Computed values

Crystal & Symmetry & Case & Functional & Result \\
\hline
Cu$_{2}$ZnPbS$_{2}$Se$_{2}$ & Fmm2, no. 42 & - & DFT-PBEsol & N(E) within ~0.2 eV of E$_{F}$ 0.301 states/eV per atom; Voigt–Reuss–Hill shear modulus 21.87 GPa; VRH Young's modulus 59.19 GPa; ν$_{H}$ 0.353; longitudinal sound velocity v$_{l}$ (polycrystalline) 4.025 km s⁻¹; polycrystalline transverse sound velocity 1.918 km s⁻¹ \\
NbTiB$_{4}$ & P6/mmm, no. 191 & - & DFT-PBEsol & N(E) within ~0.2 eV of E$_{F}$ 0.237 states/eV per atom; isotropically averaged Drude plasma energy 6.741 eV; free-carrier plasma energy in the ab plane 6.750 eV; intraband plasma frequency ω$_{p}$ (E ∥ c) 6.723 eV; direction-averaged resistivity scaling figure of merit (ρ$_{0λ}$) 8.783 10⁻¹⁶ Ω m²; ρλ figure of merit for basal-plane transport 8.771 10⁻¹⁶ Ω m² \\
RuNiGaAl & Pmmm & - & DFT-r2SCAN & N(E) within ~0.2 eV of E$_{F}$ 0.269 states/eV per atom; mean Fermi velocity ⟨v$_{F}$⟩ 5.636 10⁵ m/s; isotropically averaged Drude plasma energy 4.834 eV; direction-averaged resistivity scaling figure of merit (ρ$_{0λ}$) 16.81 10⁻¹⁶ Ω m² \\
LaTi$_{2}$Si$_{2}$N & I4/mmm, no. 139 & at the lattice parameters of LaRu$_{2}$Si$_{2}$N & DFT (LDA) & N(E) within ~0.2 eV of E$_{F}$ 1.051 states/eV per atom \\